DFT results

Task: estimate the PBEsol result for a neutral In vacancy in Mg3ZnIn2 in P-62m (36-atom cell).
Answer: electronic density of states near the Fermi level (within about 0.4 eV) 0.397 states/eV per atom

Q: What does PET-OMat-S (machine-learned potential) give for InGa2Al3AsP5 in Cm?
A: The ΔH_f is -0.45 eV atom⁻¹.

Task: estimate the PBE result for the (11-20) surface of Mg2SSe in R3m (8.3 Å film).
Answer: valence band maximum below the vacuum level 6.23 eV

Task: estimate the PBE result for the neutral v_Ga defect in a sheet of GaS (cell size N_atoms = 36) (remark: doubtful).
Answer: work function 5.75 eV

Task: estimate the PBE+D3(BJ) result for a sheet of CuSn3O4 in Pmm2 (3 layers).
Answer: average nearest-neighbor distance 2.073 Å, thickness t measured between outermost atomic centres 11.84 Å and mean spacing of neighbouring layers 4.712 Å

Q: What does revPBE give for the Sn_Mn defect in LiMnO2 in P2/c (sublattice concentration 1/8) (remark: doubtful: the moment doesn't fit the electron count, so bands are partly filled on this k-mesh)?
A: The net μ_spin per cell is 3.536 Bohr magnetons and the maximum site-projected spin moment is 3.677 Bohr magnetons.

Q: What does HSE06@PBE give for a sheet of BaSnF4?
A: The valence band maximum below the vacuum level is 6.23 eV.

Task: estimate the PBEsol result for ZnZrO3 in R3c.
Answer: ε_s 32.0